DFT results

transition-state theory on HSE06-D3(BJ)//r2SCAN+rVV10 run on α-cristobalite SiO2(101) with 4.9 single silanols per nm², reaction O-SiH2(NEt2)* + NH2 → O-SiH2(NEtCHMe)* + NH3 (hydrogen abstraction by a radical; following O-H* + SiH2(NEt2)2 → O-SiH2(NEt2)* + HNEt2; the grafted Si is bonded to one O of the surface), 1.63 nm² cell (remark: not checked against measurements; depends by tenths of an eV on whether the radical is hydrogen-bonded; depends on whether the radical takes a hydrogen bond) finished: log10 of the reaction rate per free site (s⁻¹) from the gas phase at 1 Torr and 100 °C = 3.7, log10 of the reaction rate per free site (s⁻¹) from the gas phase at 1 Torr and 200 °C = 3.7, log10 of the reaction rate per free site (s⁻¹) from the gas phase at 1 Torr and 300 °C = 3.7, log10 of the reaction rate per free site (s⁻¹) from the gas phase at 1 Torr and 400 °C = 3.8
transition-state theory on HSE06-D3(BJ)//r2SCAN+rVV10 with a CCSD(T) cluster correction run on H/Si(111) at a coverage of one H on every top-layer Si atom, etch step (*Si)2Si(OH)2 + H2O(g) → (*Si)Si(OH)3 + *SiH (H2O breaking the Si-Si back bond; once the site has reacted with 1 H2O), A_cell = 1.15 nm² (remark: r2SCAN+rVV10 missed its lab check on barriers) finished: log10 of the reaction rate per free site in s⁻¹ from the gas phase at 1 Torr and 25 °C = -16.5, log10 of the reaction rate per free site in s⁻¹ from the gas phase at 1 Torr and 250 °C = -8.9, log10 of the reaction rate per free site in s⁻¹ from the gas phase at 1 Torr and 600 °C = -4.7, log10(k/s⁻¹) for barrier crossing from the adsorbed state at 25 °C = -12.3, log10(k/s⁻¹) for barrier crossing from the adsorbed state at 250 °C = -2.2, log10(k/s⁻¹) for barrier crossing from the adsorbed state at 600 °C = 3.1